* ordered Mg0.5Cd0.5Te [R3m], magnesium-site gallium (site 1 of 2), on 1 of 8 sublattice sites: PBEsol (remark: doubtful: the moment doesn't fit the electron count, so bands are partly filled on this k-mesh) total spin moment per cell 0.622 Bohr magnetons, maximum site-projected spin moment 0.147 Bohr magnetons
* CaV2O5 [P2_1/m], calcium-site iridium, on 1 of 4 sublattice sites: OFR2 total spin moment per cell 1 Bohr magnetons, maximum site-projected spin moment 0.962 Bohr magnetons
* NaCuTiS3 [Pnma], copper-site nickel, on 1 of 8 sublattice sites: PBEsol (remark: doubtful) total spin moment per cell 0.115 Bohr magnetons, maximum site-projected spin moment 0.070 Bohr magnetons
* Sn6SiO8 [F-43m], tin-site bismuth, doped with 16.7% bismuth: PBEsol (remark: doubtful) total spin moment per cell 0.231 Bohr magnetons, maximum site-projected spin moment 0.029 Bohr magnetons
* InGa3Te3Se [P3m1], gallium-site mercury (site 1 of 3), on 1 of 12 sublattice sites: LDA (remark: doubtful) total spin moment per cell 0.382 Bohr magnetons, maximum site-projected spin moment 0.014 Bohr magnetons
* fergusonite yttrium orthoniobate, yttrium-site potassium, on 1 of 4 sublattice sites: r2SCAN total spin moment per cell 2 Bohr magnetons, maximum site-projected spin moment 0.490 Bohr magnetons
* La3SbO3 [P-1], antimony-site germanium, on 1 of 4 sublattice sites: mTASK (remark: doubtful) total spin moment per cell 0.333 Bohr magnetons, maximum site-projected spin moment 0.071 Bohr magnetons
* Li4WO5 [P-1], Pb substituting for Li (site 2 of 5), 1 in 16: r2SCAN+rVV10 total spin moment per cell 1 Bohr magnetons, maximum site-projected spin moment 0.158 Bohr magnetons
* hexagonal YGaO3 [P6_3cm], oxygen-site phosphorus (site 3 of 4), on 1 of 18 sublattice sites: LDA total spin moment per cell 1.003 Bohr magnetons, maximum site-projected spin moment 0.237 Bohr magnetons
* BaHfN2 [P4/nmm], hafnium-site tantalum, on 1 of 8 sublattice sites: PBEsol (remark: doubtful) total spin moment per cell 0.406 Bohr magnetons, maximum site-projected spin moment 0.039 Bohr magnetons
* scandium orthotantalate [P2/m], neutral tantalum-on-scandium antisite, periodic cell with 24 atoms: optB88-vdW (remark: doubtful: the k-mesh, or the interpolation on it, may be too coarse) total spin moment per cell 0.489 Bohr magnetons, maximum site-projected spin moment 0.397 Bohr magnetons
* lithium manganese dioxide [Fddd], neutral oxygen self-interstitial, periodic cell with 32 atoms: PBEsol total spin moment per cell 0.000 Bohr magnetons, maximum site-projected spin moment 3.152 Bohr magnetons
* Li5NbO5 [C2/c], neutral Li vacancy (site 1 of 3), 44-atom cell: HSE06 total spin moment per cell 1 Bohr magnetons
* Ga2S3 [I41md], Ge substituting for Ga, 1 in 16: PBEsol total spin moment per cell 1 Bohr magnetons, maximum site-projected spin moment 0.176 Bohr magnetons
* AgPb2ClBr4 [C2/m], lead-site bismuth, on 1 of 6 sublattice sites: r2SCAN total spin moment per cell 1 Bohr magnetons, maximum site-projected spin moment 0.439 Bohr magnetons
* SrB2PtO6 [R-3], Ge substituting for B, 25% Ge: r2SCAN total spin moment per cell 1 Bohr magnetons, maximum site-projected spin moment 0.167 Bohr magnetons